Computed values

[N12] BaMgCu2 (P6_3/mmc): average DOS within approximately ±0.4 eV of the Fermi level = 0.521 states/eV per atom
[r²SCAN] Mo3Al8 (C2/m), Au substituting for Al (site 4 of 4), 1 in 24: average DOS within approximately ±0.4 eV of the Fermi level = 0.287 states/eV per atom
[PBEsol] Al3InCu2 (Fmm2): average DOS within approximately ±0.4 eV of the Fermi level = 0.346 states/eV per atom, mixing energy relative to Al2Cu and In2Cu in the I4/mcm structure = 51.52 meV per atom
[PBEsol] Sc3TaNb2C6 (C2/m): average DOS within approximately ±0.4 eV of the Fermi level = 0.170 states/eV per atom
[r²SCAN] PdSe2 (Pa-3), O substituting for Se, 1 in 16: average DOS within approximately ±0.4 eV of the Fermi level = 0.551 states/eV per atom
[r2SCAN-L] Ga2B3N3As2 (Cm): average DOS within approximately ±0.4 eV of the Fermi level = 0.154 states/eV per atom
[HSE06] Sr2Ti2O5 (P4/mmm), neutral O vacancy (site 1 of 2), 36-atom cell: average DOS within approximately ±0.4 eV of the Fermi level = 0.210 states/eV per atom
[r2SCAN+SOC] ZrGa2Al (I-4m2), neutral zirconium vacancy defect, 36 atoms per supercell: average DOS within approximately ±0.4 eV of the Fermi level = 0.312 states/eV per atom
[PBEsol+SOC] BaPd6Ge4 (P-6m2), indium dopant on a germanium site (9-fold site), site fraction 1/12: average DOS within approximately ±0.4 eV of the Fermi level = 0.427 states/eV per atom
[HSE03] CuAl7 (P1), neutral aluminum vacancy defect (next to 10 Al and 2 Cu), 32 atoms per supercell: average DOS within approximately ±0.4 eV of the Fermi level = 0.316 states/eV per atom
[PBEsol] BaAu2Bi4 (P4_2/mnm), magnesium dopant on a bismuth site, 6.25% Mg doping: average DOS within approximately ±0.4 eV of the Fermi level = 0.418 states/eV per atom
[optB88-vdW] TaNb4Ga3 (C2/c), neutral niobium vacancy defect, 32 atoms per supercell: average DOS within approximately ±0.4 eV of the Fermi level = 0.680 states/eV per atom
[HSE06] MgGa6Al (P4/mmm), neutral magnesium vacancy defect, 32 atoms per supercell: average DOS within approximately ±0.4 eV of the Fermi level = 0.326 states/eV per atom
[mBEEF] Mg2MnPd3 (P-3m1), neutral Mg-on-Mn antisite, 36-atom cell (remark: not the ground state): average DOS within approximately ±0.4 eV of the Fermi level = 0.395 states/eV per atom, degree of spin polarisation around E_F = -13.65 %, net spin magnetization integrated over the cell = 23.49 μ_B, highest spin moment of any atom = 4.222 μ_B
[r²SCAN] Nb4GaTe6Se2 (Imm2), neutral niobium vacancy defect (next to 3 Nb, 1 Se and 5 Te), 26 atoms per supercell: average DOS within approximately ±0.4 eV of the Fermi level = 0.575 states/eV per atom
[rMS-RPBEl] LaPdGeN (P4/nmm): average DOS within approximately ±0.4 eV of the Fermi level = 0.369 states/eV per atom
[HSE12s] TiMo3S5Se3 (Cm): average DOS within approximately ±0.4 eV of the Fermi level = 0.195 states/eV per atom
[PBEsol] Ba3CaAu (Pm-3m), neutral barium self-interstitial, 35 atoms per supercell (remark: doubtful: a label or description may not fit the structure that was computed): average DOS within approximately ±0.4 eV of the Fermi level = 1.302 states/eV per atom
[r²SCAN] Mo2Ru3Co3 (P-6m2), neutral cobalt vacancy defect, 24 atoms per supercell: average DOS within approximately ±0.4 eV of the Fermi level = 0.926 states/eV per atom
[r2SCAN+SOC] WRh6Sn (P4/mmm): average DOS within approximately ±0.4 eV of the Fermi level = 0.641 states/eV per atom
[AM05] Li3Tl (Fm-3m), tin dopant on a thallium site, site fraction 1/8: average DOS within approximately ±0.4 eV of the Fermi level = 0.383 states/eV per atom
[r²SCAN] In2Al2N3Sb (Pm): average DOS within approximately ±0.4 eV of the Fermi level = 0.124 states/eV per atom
[rSCAN] BaIr4Si4 (I4/m), antimony dopant on a silicon site, site fraction 1/12: average DOS within approximately ±0.4 eV of the Fermi level = 0.279 states/eV per atom
[PBEsol] MnFePd3Ni3 (P4mm): average DOS within approximately ±0.4 eV of the Fermi level = 0.872 states/eV per atom, degree of spin polarisation around E_F = -27.78 %, highest spin moment of any atom = 3.461 μ_B
[OFR2] CaHf2Ni9 (C2/m), platinum dopant on a nickel site (site 2 of 3), site fraction 1/27: average DOS within approximately ±0.4 eV of the Fermi level = 1.004 states/eV per atom, degree of spin polarisation around E_F = -12.26 %, highest spin moment of any atom = 0.178 μ_B
[r²SCAN] Mn4GaGe3 (R3): average DOS within approximately ±0.4 eV of the Fermi level = 0.436 states/eV per atom, degree of spin polarisation around E_F = -42.64 %, highest spin moment of any atom = 2.592 μ_B
[r²SCAN] V4Fe3CoPt2Ni6 (C2): average DOS within approximately ±0.4 eV of the Fermi level = 0.741 states/eV per atom, degree of spin polarisation around E_F = -8.89 %, highest spin moment of any atom = 3.087 μ_B, mixing energy relative to V2Fe2PtNi3 and V2Co2PtNi3 in the I4mm structure = -14.22 meV per atom
[r²SCAN] SrCa2Mg9 (R-3m): average DOS within approximately ±0.4 eV of the Fermi level = 0.565 states/eV per atom
[HSE06] indium monoantimonide-IV (Cmcm), phosphorus dopant on an antimony site (6-fold site), site fraction 1/12: average DOS within approximately ±0.4 eV of the Fermi level = 0.292 states/eV per atom
[PBEsol] dizirconium silicide (Zr2Si) (I4/mcm), bismuth dopant on a silicon site, site fraction 1/8: average DOS within approximately ±0.4 eV of the Fermi level = 0.575 states/eV per atom
[GAM] AuInSSe (Cm) (remark: doubtful: this method may have relaxed the cell to another structure than the given one): average DOS within approximately ±0.4 eV of the Fermi level = 0.240 states/eV per atom
[r2SCAN+SOC] A15 V3Au, lutetium dopant on a gold site, 12.5% Lu doping: average DOS within approximately ±0.4 eV of the Fermi level = 1.278 states/eV per atom